First-principles data

Calculations on CsRb2MnBr5 (space group I4/mcm) with r²SCAN+U+rVV10 yield a NN Mn–Br separation of 2.49 Å, a NN Rb–Br separation of 3.37 Å and a NN Cs–Br separation of 3.80 Å.
Calculations on CaScSn6 (space group P4/mmm) with r²SCAN yield a NN Sc–Sn separation of 3.23 Å, a nearest-neighbour Sn–Sn distance of 3.23 Å and a NN Ca–Sn separation of 3.32 Å.
With r²SCAN+U, we obtain for NaLiNpBr6 (space group P-31c) a NN Li–Br separation of 2.76 Å, a NN Np–Br separation of 2.77 Å and a NN Na–Br separation of 3.00 Å.
Calculations on CoMn2Br6 (space group C2/m) with r²SCAN+U+rVV10 yield a NN Co–Br separation of 2.54 Å and a NN Mn–Br separation of 2.62 Å.
With r²SCAN+U, we obtain for Rb3SrPu2O9 (space group Cm) a NN Pu–O separation of 1.92 Å, a NN Sr–O separation of 2.42 Å and a NN Rb–O separation of 3.00 Å.
With r²SCAN, we obtain for ScPtZn3 (space group Pm-3m) a NN Pt–Zn separation of 2.60 Å, a nearest-neighbour Zn–Zn distance of 2.72 Å and a NN Sc–Zn separation of 2.82 Å.
Calculations on K3Cu2PuCl9 (space group C2/m) with r²SCAN+rVV10 yield a NN Cu–Cl separation of 2.36 Å, a NN Pu–Cl separation of 2.64 Å and a NN K–Cl separation of 3.16 Å.
Calculations on Co4Ni8Pt (space group C2/m) with r²SCAN yield a NN Co–Ni separation of 2.44 Å and a NN Ni–Pt separation of 2.52 Å.
Calculations on SrSn(SO4)2 (space group P-3) with r²SCAN yield a NN S–O separation of 1.47 Å, a NN Sn–O separation of 2.47 Å and a NN Sr–O separation of 2.66 Å.
With r²SCAN, we obtain for Sr3Au4Ge4 (space group Immm) a nearest-neighbour Ge–Ge distance of 2.48 Å, a NN Au–Ge separation of 2.55 Å and a NN Sr–Au separation of 3.33 Å.
With r²SCAN, we obtain for BaGa2Sn (space group Pnma) a nearest-neighbour Ga–Ga distance of 2.55 Å, a NN Ga–Sn separation of 2.85 Å and a NN Ba–Ga separation of 3.44 Å.
With r²SCAN+rVV10, we obtain for Tl2LaBiSe4 (space group P2/m) a NN Bi–Se separation of 2.96 Å, a NN La–Se separation of 3.00 Å and a NN Tl–Se separation of 3.27 Å.